Calculated properties

[BEEF-vdW] CdSn3Se4 (P4/mmm): density of states within about 0.2 eV of the Fermi level = 0.087 states/eV per atom
[AM05+SOC] tetragonal HfZrInGa (P4mm): density of states within about 0.2 eV of the Fermi level = 0.706 states/eV per atom, mean Fermi velocity = 4.049 10⁵ m/s